First-principles data

WC gives T′-La2CuO4 (space group I4/mmm) an electronic density of states near the Fermi level (within about 0.2 eV) of 0.136 states/eV per atom.
BEEF-vdW gives Hf₃CB₂ (space group I4/mmm, #139) a ΔE_f of -0.60 eV per atom.
r2SCAN gives BeMgCd₂Te₄ (space group Cm, #8) a static dielectric constant ε_0 of 9.5.
r2SCAN predicts that BaSrMg₂ (space group P4/mmm, #123) (remark: without LO-TO splitting) has a maximum zone-center phonon frequency (no LO-TO splitting) of 163 cm⁻¹.